Formula & Space group & Case & Theory & Remark & Result \\
\hline
β-Ga$_2$O$_3$ & C2/m, #12 & Mo substitutional on Ga (MoGa) & HSE06 & shallow levels aren't counted & most positive stable charge state 3 e; lowest charge at which the defect is stable 0 e \\
β-Si3N4 & P63/m & C on N's site & HSE06 & shallow levels aren't counted & most positive stable charge state 1 e; lowest charge at which the defect is stable -1 e \\
diamond cubic Si & Fd-3m & Bi on Si's site next to C on Si's site & HSE06 & shallow levels aren't counted & most positive stable charge state 1 e; lowest charge at which the defect is stable -1 e \\
zinc oxide ZnO & - & N–Li defect pair (NO–LiZn) & HSE06 & the host may rearrange around Li_Zn–N_O(+4); shallow levels aren't counted & most positive stable charge state 4 e \\
hexagonal La$_2$O$_3$ & P$\bar{3}$m1, #164 & H–Al defect pair ($\mathrm{H_{i}}$–$\mathrm{Al_{La}}$) & HSE06 & shallow levels aren't counted & most positive stable charge state 1 e; lowest charge at which the defect is stable -1 e \\
diamond (C) & - & C–S defect pair ($\mathrm{C_{i}}$–$\mathrm{S_{C}}$) & HSE06 & shallow levels aren't counted & most positive stable charge state 2 e \\
cubic ZnS & - & zinc–sulfur divacancy (VZn–VS) & HSE06 & the host may rearrange around v_S–v_Zn(+2); shallow levels aren't counted & most positive stable charge state 2 e \\
monoclinic ZrO$_2$ & P2$_1$/c, #14 & Nb–Mg defect pair (NbZr–MgZr) & HSE06 & the host may rearrange around Mg_Zr–Nb_Zr(+2); shallow levels aren't counted & most positive stable charge state 2 e \\